crystal; space group; case; theory; result
In2AlGaAs2Sb2; Pm; -1.5% biaxial strain in the (001) plane; LDA; mean atomic volume 27 A^3/atom
Ti4Bi2Sb5As; Amm2; -; MS0; calculated band gap Eg 0.0 eV